Computed values

* CaLa4Y (space group P4/mmm), (101) surface, 10.7 Å film: hybrid DFT (HSE06) computed energy gap 0.00 eV
* RhSbS<sub>3</sub> (space group P2<sub>1</sub>/m, #11): rVV10 (remark: without LO-TO splitting) highest Γ-point phonon frequency 318 cm-1
* BaZnAl<sub>3</sub>, (100) thin film, thickness of about 13 Å, with substitution of the outermost Zn by Ga: HISS work function Φ 3.52 eV
* ZrMoSe<sub>4</sub>, 2D form: hybrid DFT (HSE06) electron affinity (EA) 5.42 eV
* Mg<sub>2</sub>AuIn (space group P4/mmm, #123), neutral missing Mg atom, 32-atom supercell: optB88-vdW electronic density of states near the Fermi level (within about 0.4 eV) 0.340 states/eV per atom
* BiInO<sub>3</sub> (space group R3c, #161), Ti substituting for Bi, on 1 of 8 sublattice sites: DFT (PBEsol) substitution energy E<sub>sub</sub> -2.79 eV
* ZrIrCuAl (space group F-43m): DFT (r2SCAN) electronic density of states near the Fermi level (within about 0.4 eV) 0.589 states/eV per atom
* Sr<sub>2</sub>NiCuAs<sub>2</sub> (space group P-6m2, #187), neutral Cu-on-As antisite defect (next to 3 Ni), supercell size: 24 atoms, reference: pure elements: hybrid DFT (HSE06) (remark: doubtful: it includes the strain energy of another functional's geometry) formation energy 3.24 eV